formula & space group & system & method & remark & result \\
\hline
Ga2 O1 Y4 & P21/m & (011) surface plane & r²SCAN & - & surface energy σ 1.10 J/m^2 \\
Cd1 Na2 S4 Sn1 & I-4 & - & HSE06 & - & computed minimum direct band gap 3.01 eV \\
As2 Ni1 O6 & P-31m & - & r²SCAN & - & average volume per atom 9.7 Å3/atom \\
B2 Cr1 V1 & Amm2 & - & r²SCAN & - & relative spread of the superconducting gap over the Fermi surface (r2SCAN, with any SOC correction) 57 %; London penetration depth λL in the clean limit 48 nm; clean-limit coherence length (r2SCAN, with any SOC correction) 166 nm; product λ⟨ω²⟩ of EPC constant and mean square phonon frequency in r2SCAN, with any SOC correction 1010 meV²; Allen-Dynes logarithmic average frequency ωln (r2SCAN, any SOC correction included) 39.1 meV \\
In3 Se4 & P-3m1 & - & r²SCAN & - & bulk modulus B 22 GPa \\
Ni1 Te2 V1 & Pmna & - & r2SCAN+rVV10 & only rough, in a semimetal & second-highest principal plasma energy divided by the highest 0.64 \\
In1 Mg2 N1 & P63/mmc & - & HSE06 & - & magnetization M 0.00 Bohr magnetons per atom \\
TaNiB & Cmcm & - & r²SCAN & - & average volume per atom 11.0 Å3/atom \\
Br4 Hg1 Sr1 & I41/a & (110) surface plane & r²SCAN & - & ionization energy 6.78 eV \\
Al3 B1 N4 & Cm & (010) surface plane & r²SCAN & - & ionization energy 5.46 eV \\
Mg1 Ni3 O6 & P-1 & - & r²SCAN & - & site magnetic moment (max.) 0.83 Bohr magnetons; saturation magnetization 0.00 T; ferromagnetic stabilization energy relative to the lowest competing magnetic order -2 meV per magnetic atom \\
TiNi6Ga & P4/mmm & (111) surface & r²SCAN & - & surface energy σ 2.46 J/m^2 \\
Ba1 Bi2 O1 Sr3 & I4mm & - & r2SCAN+rVV10 & - & average volume per atom 32.7 Å3/atom \\
Cd1 O3 Zn2 & Cmc21 & - & r²SCAN & - & average volume per atom 13.1 Å3/atom \\
olivine LiScGeO4 & - & (010) surface plane & r2SCAN+U & - & surface energy σ 1.06 J/m^2 \\
Se4 Sn1 Sr2 & Ama2 & - & r2SCAN+rVV10 & - & calculated density 4.81 g/cm3; energy relative to the most stable decomposition products 13 meV atom⁻¹; atomization energy per atom 4.14 eV/atom \\
Bi2 Ca1 O4 & C2/m & - & Boltzmann equation in r2SCAN+rVV10 & - & wave-like tunneling fraction of the lattice thermal conductivity at room temperature from the Boltzmann transport equation with r2SCAN 6.92 %; r2SCAN Boltzmann-transport lattice thermal conductivity anisotropy (highest/lowest direction) at room temperature 2.33; minimum principal component of κph(300 K) from the BTE at the r²SCAN level 2.72 W/(m K); average phonon linewidth-to-frequency ratio at room temperature from the Boltzmann transport equation with r2SCAN 3.27 %; isotropic average of the lattice thermal conductivity tensor at room temperature (Boltzmann transport, r2SCAN meta-GGA) 4.10 W/(m K) \\
zinc-blende gallium arsenide & - & - & r²SCAN & - & magnetization M 0.00 Bohr magnetons per atom \\
V3Fe & Pm-3n & - & GGA-PBEsol & - & average volume per atom 12.1 Å3/atom \\
Sc5 Se4 Si1 & I4/m & wavelength: 633, thickness: 10 & GGA-PBEsol & - & minimum principal-axis plasma energy ħω_p,min 4.04 eV; second-highest principal plasma energy divided by the highest 0.83; R(633 nm) 37 %; plasmonic figure of merit −ε′/ε″ at 633 nm 0.00; L* value 68; redness (a*) -2 \\
Rb2 Te2 & P-62m & (21-30) surface plane & r2SCAN+D3 & may be polar & surface energy σ 0.29 J/m^2 \\
C2 Ga1 Ti4 & Cmcm & (001) surface plane & r²SCAN & - & surface energy σ 2.17 J/m^2 \\
Ho1 In3 & Pm-3m & - & r²SCAN & - & elastic shear modulus 27 GPa; E-modulus 71 GPa \\
CdAlSbSe & I212121 & temperature: 600, bands: hse06, carriers: holes, doping: 19 & strained cells' stresses (r2SCAN+rVV10) & - & longitudinal modulus used as AMSET input 78 GPa \\